Relaxed structures from a DFT study of W substituting for Co at the coincidence interface of Si-terminated CoSi2(111) with Ru(0001)

They can include metastable forms and reference structures, such as a clean host or a free molecule. Learned potentials proposed many of the starting structures, and made any amorphous part.

A slab (Co34Ru52Si70W), relaxed in r2SCAN with the first 34 atoms held:
157
Lattice="9.3964 3.255 0 -7.5171 6.51 0 0 0 34.78" pbc="T T F"
Ru 3.912 2.855 12.574
Ru 2.38 4.944 12.574
Ru 4.955 5.226 12.574
Ru -1.651 2.217 12.725
Ru 1.214 2.445 12.683
Ru 6.659 3.095 12.683
Ru -4.788 6.826 12.725
Ru 0.772 7.237 12.725
Ru 3.374 7.486 12.683
Ru -3.25 4.467 12.837
Ru -0.377 4.727 12.837
Ru -2.039 7.086 12.837
Ru 9.387 3.257 13.3
Si -0.111 2.362 14.631
Si -5.432 5.419 14.631
Si -1.889 5.427 14.641
Si -0.124 8.499 14.631
Si 3.792 1.951 14.658
Si 1.656 5.5 14.658
Si 5.798 5.575 14.658
Co 3.749 4.342 14.96
Co 1.771 1.116 15.12
Co 7.531 4.242 15.12
Co 1.944 7.668 15.12
Co -3.706 4.341 15.526
Co -0.04 4.396 15.526
Co -1.921 7.544 15.526
Si 1.897 3.27 16.08
Si 5.603 3.274 16.08
Si 9.387 3.257 16.092
Si 3.747 6.482 16.08
Si -1.857 3.215 16.226
Si -3.821 6.505 16.226
Si 0.011 6.56 16.226
Ru 1.298 0.908 6.505
Ru -3.039 2.942 6.517
Ru -0.306 3.17 6.519
Ru 2.449 3.412 6.503
Ru 5.206 3.676 6.503
Ru 7.95 3.931 6.504
Ru -4.631 5.182 6.52
Ru -1.886 5.424 6.522
Ru 0.841 5.671 6.517
Ru 3.6 5.932 6.504
Ru -3.463 7.665 6.517
Ru -0.721 7.922 6.518
Ru 2.006 8.181 6.504
Ru -1.592 2.255 8.539
Ru 1.123 2.482 8.517
Ru 3.912 2.736 8.513
Ru 6.674 2.993 8.516
Ru 9.387 3.256 8.533
Ru 2.28 5.003 8.514
Ru 5.059 5.282 8.514
Ru -4.779 6.754 8.539
Ru 0.709 7.266 8.539
Ru 3.455 7.546 8.518
Ru -3.184 4.534 8.562
Ru -0.466 4.75 8.562
Ru -2.012 6.995 8.561
Ru 2.43 3.393 10.542
Ru 5.231 3.674 10.542
Ru 3.588 5.96 10.542
Ru -3.04 2.961 10.634
Ru 0.824 5.664 10.634
Ru -3.448 7.659 10.634
Ru 1.266 0.893 10.66
Ru -0.296 3.168 10.681
Ru 7.978 3.916 10.661
Ru -4.642 5.178 10.682
Ru -1.888 5.428 10.723
Ru -0.728 7.937 10.682
Ru 2.003 8.217 10.661
Si 3.75 4.343 17.512
Si 1.851 1.096 17.56
Si 7.512 4.32 17.562
Si 1.891 7.611 17.559
Si -3.765 4.338 17.755
Si -0.004 4.346 17.755
Si -1.889 7.6 17.755
Co 1.919 3.24 18.365
Co 5.618 3.308 18.368
Co 9.388 3.257 18.353
Co 3.714 6.477 18.365
Co -1.884 3.214 18.475
Co -3.806 6.531 18.471
Co 0.033 6.541 18.475
Si 0.028 2.157 19.181
Si 3.771 2.195 19.202
Si -5.678 5.403 19.171
Si -1.887 5.429 19.219
Si 1.882 5.395 19.201
Si 5.6 5.433 19.209
Si -0.016 8.724 19.18
Si -0.006 0.004 20.676
Si 1.885 3.254 20.701
Si 5.635 3.27 20.706
Si 3.747 6.502 20.696
Si -1.878 3.253 20.762
Si -3.757 6.512 20.752
Si -0.012 6.509 20.763
Co 0.009 2.162 21.481
Co 3.763 2.176 21.498
Co -5.652 5.42 21.458
Co -1.889 5.419 21.517
Co 1.875 5.416 21.497
Co 5.627 5.438 21.512
Co 0 8.697 21.478
Si 1.883 1.098 22.259
Si -3.761 4.338 22.289
Si -0.002 4.332 22.266
Si 3.754 4.34 22.257
Si 7.512 4.351 22.256
Si -1.874 7.599 22.259
Si 1.858 7.58 22.256
Si -5.655 5.422 23.666
Si 0.034 2.185 23.772
Si 3.773 2.168 23.79
Si -1.877 5.404 23.807
Si 1.866 5.406 23.792
Si 5.65 5.435 23.808
Si 0.007 8.669 23.767
Co 1.906 1.082 24.579
Co -0.001 4.329 24.583
Co 3.767 4.311 24.563
Co -3.798 4.364 24.635
Co 7.518 4.356 24.576
Co -1.839 7.598 24.57
Co 1.878 7.572 24.574
Si 9.303 3.305 25.218
Si 5.648 3.255 25.348
Si 3.732 6.357 25.349
Si -1.874 3.26 25.35
Si 1.89 3.252 25.351
Si 0.007 6.485 25.36
Si -3.625 6.599 25.361
W -5.678 5.45 26.191
Si -3.599 4.258 26.945
Si 0.029 4.335 26.884
Si 3.788 4.322 26.902
Si 7.596 4.301 26.9
Si -1.846 7.579 26.9
Si 1.946 1.207 26.974
Si 1.789 7.479 26.955
Co 5.7 3.264 27.645
Co -1.823 3.19 27.678
Co 1.92 3.234 27.69
Co -3.707 6.492 27.723
Co 0.024 6.495 27.704
Co 3.776 6.492 27.713
Si 3.867 2.185 28.319
Si -1.814 5.392 28.347
Si 1.911 5.354 28.348
Si 5.647 5.392 28.304
Si -0.077 8.635 28.329
Si 0.032 2.274 28.359
Si -5.116 5.127 28.781

A slab (Co34Ru52Si70W), relaxed in r2SCAN with the first 34 atoms held:
157
Lattice="9.3964 3.255 0 -7.5171 6.51 0 0 0 34.78" pbc="T T F"
Ru 3.912 2.855 12.574
Ru 2.38 4.944 12.574
Ru 4.955 5.226 12.574
Ru -1.651 2.217 12.725
Ru 1.214 2.445 12.683
Ru 6.659 3.095 12.683
Ru -4.788 6.826 12.725
Ru 0.772 7.237 12.725
Ru 3.374 7.486 12.683
Ru -3.25 4.467 12.837
Ru -0.377 4.727 12.837
Ru -2.039 7.086 12.837
Ru 9.387 3.257 13.3
Si -0.111 2.362 14.631
Si -5.432 5.419 14.631
Si -1.889 5.427 14.641
Si -0.124 8.499 14.631
Si 3.792 1.951 14.658
Si 1.656 5.5 14.658
Si 5.798 5.575 14.658
Co 3.749 4.342 14.96
Co 1.771 1.116 15.12
Co 7.531 4.242 15.12
Co 1.944 7.668 15.12
Co -3.706 4.341 15.526
Co -0.04 4.396 15.526
Co -1.921 7.544 15.526
Si 1.897 3.27 16.08
Si 5.603 3.274 16.08
Si 9.387 3.257 16.092
Si 3.747 6.482 16.08
Si -1.857 3.215 16.226
Si -3.821 6.505 16.226
Si 0.011 6.56 16.226
W 3.76 4.34 4.864
Ru 2.32 3.338 6.391
Ru 5.338 3.601 6.392
Ru 3.586 6.079 6.393
Ru 1.311 0.907 6.51
Ru -3.024 2.951 6.495
Ru -0.323 3.171 6.521
Ru 7.941 3.948 6.508
Ru -4.628 5.2 6.522
Ru -1.891 5.426 6.516
Ru 0.818 5.675 6.495
Ru -3.457 7.647 6.494
Ru -0.713 7.91 6.521
Ru 1.997 8.17 6.509
Ru -1.599 2.25 8.543
Ru 3.907 2.759 8.496
Ru 9.387 3.255 8.541
Ru 2.3 4.994 8.5
Ru 5.04 5.266 8.496
Ru -4.78 6.764 8.542
Ru 0.717 7.261 8.542
Ru 1.093 2.459 8.571
Ru 6.71 2.981 8.573
Ru -3.19 4.539 8.551
Ru -0.471 4.744 8.552
Ru -2.007 6.996 8.551
Ru 3.447 7.583 8.573
Ru 2.436 3.397 10.533
Ru 5.224 3.678 10.533
Ru 3.588 5.952 10.533
Ru -3.052 2.959 10.626
Ru 0.83 5.655 10.627
Ru -3.445 7.67 10.626
Ru 1.264 0.885 10.679
Ru -0.308 3.179 10.689
Ru 7.987 3.919 10.68
Ru -4.625 5.182 10.689
Ru -1.89 5.428 10.715
Ru -0.733 7.92 10.69
Ru 1.996 8.224 10.679
Si 3.748 4.343 17.514
Si 1.848 1.098 17.562
Si 7.508 4.319 17.563
Si 1.889 7.611 17.563
Si -3.767 4.339 17.753
Si -0.009 4.346 17.753
Si -1.893 7.598 17.753
Co 1.916 3.244 18.367
Co 5.614 3.304 18.368
Co 9.386 3.257 18.355
Co 3.714 6.477 18.368
Co -1.885 3.209 18.472
Co -3.813 6.532 18.472
Co 0.03 6.539 18.473
Si 0.027 2.156 19.178
Si 3.765 2.193 19.207
Si -5.679 5.401 19.178
Si -1.89 5.427 19.209
Si 1.88 5.399 19.206
Si 5.6 5.431 19.207
Si -0.017 8.721 19.178
Si 1.875 3.255 20.706
Si 5.626 3.263 20.706
Si 9.386 3.256 20.686
Si 3.744 6.507 20.706
Si -1.888 3.255 20.759
Si -3.771 6.511 20.759
Si -0.009 6.514 20.759
Co -0.001 2.162 21.472
Co 3.749 2.176 21.502
Co -5.66 5.421 21.472
Co -1.89 5.426 21.495
Co 1.873 5.421 21.502
Co 5.622 5.424 21.503
Co -0.009 8.693 21.472
Si -3.777 4.34 22.249
Si -0.008 4.333 22.249
Si 1.87 1.08 22.254
Si 3.747 4.34 22.252
Si 7.508 4.343 22.256
Si -1.887 7.601 22.25
Si 1.864 7.595 22.255
Si 0.001 2.173 23.768
Si 3.737 2.16 23.805
Si -5.65 5.413 23.768
Si -1.89 5.424 23.791
Si 1.867 5.436 23.805
Si 5.641 5.417 23.806
Si -0.02 8.687 23.767
Co 3.748 4.338 24.548
Co 1.854 1.06 24.569
Co -3.775 4.341 24.551
Co -0.011 4.331 24.551
Co 7.535 4.336 24.572
Co -1.884 7.597 24.552
Co 1.856 7.616 24.57
Si 1.878 3.247 25.32
Si -1.898 3.262 25.328
Si 5.627 3.262 25.322
Si -3.756 6.508 25.327
Si -0.014 6.495 25.328
Si 3.741 6.5 25.321
Si 1.871 9.761 25.336
Si -3.759 4.33 26.843
Si -0.01 4.349 26.843
Si -1.902 7.587 26.844
Si 1.839 1.047 26.852
Si 3.748 4.336 26.851
Si 7.551 4.332 26.854
Si 1.852 7.639 26.856
Co -1.892 3.223 27.623
Co 1.885 3.184 27.614
Co 5.679 3.299 27.615
Co -3.795 6.523 27.622
Co 0.016 6.518 27.623
Co 3.683 6.524 27.613
Si 3.82 2.197 28.252
Si -0.008 2.292 28.275
Si 1.859 5.345 28.251
Si -5.544 5.355 28.272
Si -1.891 5.423 28.264
Si 5.566 5.47 28.253
Si -0.121 8.615 28.277

A slab (Co34Ru52Si70W), relaxed in r2SCAN with the first 34 atoms held:
157
Lattice="9.3964 3.255 0 -7.5171 6.51 0 0 0 34.78" pbc="T T F"
Ru 3.912 2.855 12.574
Ru 2.38 4.944 12.574
Ru 4.955 5.226 12.574
Ru -1.651 2.217 12.725
Ru 1.214 2.445 12.683
Ru 6.659 3.095 12.683
Ru -4.788 6.826 12.725
Ru 0.772 7.237 12.725
Ru 3.374 7.486 12.683
Ru -3.25 4.467 12.837
Ru -0.377 4.727 12.837
Ru -2.039 7.086 12.837
Ru 9.387 3.257 13.3
Si -0.111 2.362 14.631
Si -5.432 5.419 14.631
Si -1.889 5.427 14.641
Si -0.124 8.499 14.631
Si 3.792 1.951 14.658
Si 1.656 5.5 14.658
Si 5.798 5.575 14.658
Co 3.749 4.342 14.96
Co 1.771 1.116 15.12
Co 7.531 4.242 15.12
Co 1.944 7.668 15.12
Co -3.706 4.341 15.526
Co -0.04 4.396 15.526
Co -1.921 7.544 15.526
Si 1.897 3.27 16.08
Si 5.603 3.274 16.08
Si 9.387 3.257 16.092
Si 3.747 6.482 16.08
Si -1.857 3.215 16.226
Si -3.821 6.505 16.226
Si 0.011 6.56 16.226
W 3.892 2.756 4.864
Ru 2.312 3.476 6.418
Ru 5.316 3.753 6.419
Ru -3.456 7.541 6.437
Ru 1.274 0.89 6.486
Ru -3.052 2.939 6.511
Ru -0.307 3.167 6.514
Ru 7.954 3.946 6.498
Ru -4.624 5.168 6.518
Ru -1.886 5.432 6.517
Ru 0.817 5.669 6.514
Ru 3.585 5.964 6.48
Ru -0.695 7.923 6.502
Ru 2.007 8.179 6.503
Ru -1.602 2.257 8.542
Ru 1.12 2.463 8.53
Ru 3.905 2.737 8.515
Ru 6.68 2.985 8.532
Ru 9.385 3.254 8.528
Ru 2.293 5.017 8.522
Ru 5.038 5.296 8.521
Ru 0.711 7.27 8.539
Ru 3.447 7.547 8.518
Ru -3.179 4.538 8.567
Ru -0.471 4.745 8.566
Ru -4.8 6.762 8.551
Ru -1.998 7.003 8.574
Ru 2.427 3.396 10.532
Ru 5.227 3.68 10.53
Ru -3.041 2.961 10.633
Ru 0.821 5.663 10.633
Ru 3.585 5.96 10.556
Ru -3.451 7.659 10.623
Ru 1.265 0.89 10.679
Ru -0.299 3.168 10.679
Ru 7.976 3.916 10.66
Ru -4.643 5.177 10.677
Ru -1.891 5.428 10.722
Ru -0.731 7.939 10.694
Ru 2 8.22 10.666
Si 3.748 4.341 17.514
Si 1.848 1.097 17.562
Si 7.507 4.318 17.563
Si 1.889 7.609 17.563
Si -3.768 4.337 17.753
Si -0.009 4.345 17.753
Si -1.894 7.597 17.753
Co 1.916 3.243 18.367
Co 5.614 3.303 18.368
Co 9.386 3.256 18.354
Co 3.713 6.476 18.368
Co -1.886 3.207 18.472
Co -3.813 6.531 18.472
Co 0.029 6.538 18.473
Si 0.027 2.155 19.178
Si 3.765 2.191 19.207
Si -5.68 5.4 19.178
Si -1.89 5.425 19.209
Si 1.879 5.397 19.206
Si 5.6 5.429 19.207
Si -0.017 8.72 19.179
Si 1.874 3.252 20.706
Si 5.625 3.26 20.706
Si 9.385 3.253 20.686
Si 3.744 6.504 20.706
Si -1.889 3.252 20.759
Si -3.772 6.509 20.759
Si -0.01 6.511 20.759
Co -0.002 2.159 21.472
Co 3.749 2.174 21.502
Co -5.661 5.418 21.472
Co -1.891 5.423 21.494
Co 1.872 5.419 21.502
Co 5.622 5.422 21.503
Co -0.01 8.69 21.472
Si -3.778 4.338 22.249
Si -0.009 4.33 22.249
Si 1.869 1.078 22.254
Si 3.746 4.337 22.251
Si 7.508 4.34 22.255
Si -1.888 7.598 22.25
Si 1.863 7.592 22.255
Si 0 2.169 23.767
Si 3.736 2.157 23.804
Si -5.651 5.41 23.768
Si -1.891 5.421 23.791
Si 1.866 5.433 23.805
Si 5.64 5.414 23.806
Si -0.021 8.683 23.767
Co 3.747 4.334 24.547
Co 1.853 1.056 24.568
Co -3.776 4.338 24.551
Co -0.012 4.328 24.55
Co 7.534 4.333 24.571
Co -1.885 7.593 24.552
Co 1.855 7.613 24.569
Si 1.877 3.244 25.32
Si -1.898 3.259 25.328
Si 5.626 3.259 25.321
Si -3.757 6.505 25.326
Si -0.015 6.491 25.328
Si 3.74 6.497 25.321
Si 1.87 9.757 25.336
Si -3.76 4.326 26.843
Si -0.011 4.345 26.843
Si -1.903 7.583 26.843
Si 1.838 1.043 26.851
Si 3.748 4.332 26.851
Si 7.55 4.328 26.854
Si 1.851 7.635 26.855
Co -1.893 3.219 27.623
Co 1.884 3.18 27.613
Co 5.678 3.295 27.614
Co -3.796 6.52 27.622
Co 0.015 6.515 27.622
Co 3.682 6.521 27.613
Si 3.818 2.193 28.252
Si -0.009 2.289 28.274
Si 1.858 5.342 28.25
Si -5.545 5.351 28.271
Si -1.892 5.419 28.263
Si 5.565 5.466 28.253
Si -0.122 8.611 28.276
